Simulation summary

Formula  Space group  System  Functional  Density of states within about 0.4 eV of the Fermi level [states/eV per atom]
In<sub>12</sub>La<sub>3</sub>Mg  P4/mmm  neutral Mg on the In site (site 2 of 5), 32-atom supercell  PBEsol  0.467